Computed values

4-atom Mg cluster on the β-Si₃N₄(10-10) surface terminated by 4.5 NH₂ and 4.5 NH per nm², unreacted with the surface
functional: r²SCAN+rVV10
remark: this method missed its lab check; may include a change of the surface itself; the flat form isn't level
energy of the heaped or upright form less the flat-lying form: -0.18 eV

Mg_2 cluster on 1L-MoSe₂, lowest heaped or upright form
functional: r²SCAN+rVV10
shortest Mg-Mg distance within the cluster: 3.11 Å
shortest distance to a surface Se atom: 2.78 Å
net Bader charge on the cluster: 0.92 e
net Hirshfeld spin moment on the cluster: 0.0 μB
adhesion energy against the free cluster frozen in this shape (positive if bound): 0.82 eV

transition state for the gas-phase protolysis reaction WBr₄F + HF → WBr₃F₂ + HBr, doublet path
functional: ωB97X-D3(BJ)
H-Br distance (forming bond): 1.58 Å
H-Br Mayer bond order (forming bond): 0.67

slab model of the monoclinic HfO₂ (-111) surface (P21/c, free-standing, 3 cation layers), with 4 H2O taken up on each face per 44 Å² cell
functional: one-shot HSE06 on r²SCAN+rVV10 orbitals and geometries
remark: not checked against measurements; some molecules are loosely bound and turn easily; sensitive to the arrangement of H; the k-mesh can miss a band edge
ionisation energy (mean of both faces): 6.30 eV
electron affinity (mean of both faces): 0.62 eV